According to EAM (force field), purple plague (AuAl2) (space group Fm-3m) (-1% biaxial strain in the (111) plane) has an energy relative to the unstrained structure of -3.689 meV per atom and a ⟨σ$_∥$⟩ (tension positive) of 2.137 GPa.
According to rVV10, delta-gallium selenide (space group P6$_3$mc, #186) (+2% uniaxial strain along [11-20], other dimensions held) has an energy relative to the unstrained structure of 2.648 meV per atom and a uniaxial stress (tension positive) of 1.614 GPa.
According to r²SCAN+SOC, Li3SbS4 (space group P-43m) (+0.5% biaxial strain in the (001) plane) has an energy relative to the unstrained structure of 0.136 meV per atom and a ⟨σ$_∥$⟩ (tension positive) of 0.200 GPa.
According to LDA, tetragonal silver aluminum tin sulfide (AgAlSnS$_4$) (space group I$\bar{4}$, #82) (-0.8% biaxial strain in the (001) plane) has an energy relative to the unstrained structure of 0.363 meV per atom and a ⟨σ$_∥$⟩ (tension positive) of -0.290 GPa.
At the r2SCAN level, monoclinic ordered MgSe$_{0.75}$Te$_{0.25}$ (space group Cm, #8) (-0.5% uniaxial strain along [010]) shows an energy relative to the unstrained structure of 0.100 meV per atom and a uniaxial stress (tension positive) of -0.228 GPa.
At the r2SCAN level, rhombohedral In$_5$Ga$_2$P$_5$As$_2$ (space group R3m, #160) (+1.5% biaxial strain in the (0001) plane) shows an energy relative to the unstrained structure of 4.952 meV per atom and a ⟨σ$_∥$⟩ (tension positive) of 2.074 GPa.
According to r2SCAN, rhombohedral ScAlPAs (space group R3m, #160) (-1% biaxial strain in the (11-20) plane) has an energy relative to the unstrained structure of 1.778 meV per atom and a ⟨σ$_∥$⟩ (tension positive) of -1.155 GPa.
According to PET-OMAD-S (machine-learned potential), tetragonal scandium gallium nitride (Sc$_2$GaN$_3$) (space group I4/mmm, #139) (+2% biaxial strain in the (001) plane, other dimensions held) has an energy relative to the unstrained structure of 11.13 meV per atom and a ⟨σ$_∥$⟩ (tension positive) of 7.827 GPa.
At the r2SCAN level, wurtzite ZnTe (space group P63mc) (+4.5% uniaxial strain along [0001], other dimensions held) shows an energy relative to the unstrained structure of 16.29 meV per atom and a uniaxial stress (tension positive) of 4.034 GPa.
According to rVV10, monoclinic ordered Zr$_{0.5}$Ti$_{0.5}$S$_3$ (space group Pm, #6) (+1.8% shear strain between [010] and [001]) has an energy relative to the unstrained structure of 0.380 meV per atom and a shearing stress of 0.333 GPa.
At the GAM level, ZnSnSb2 (space group I-42d) (+1.5% biaxial strain in the (110) plane) shows an energy relative to the unstrained structure of 3.112 meV per atom and a ⟨σ$_∥$⟩ (tension positive) of 1.026 GPa.
At the MACE-MPA-0 (machine-learned potential) level, cubic intermetallic AuIn$_2$ (space group Fm$\bar{3}$m, #225) (+0.5% biaxial strain in the (110) plane) shows an energy relative to the unstrained structure of 0.266 meV per atom and a ⟨σ$_∥$⟩ (tension positive) of 0.340 GPa.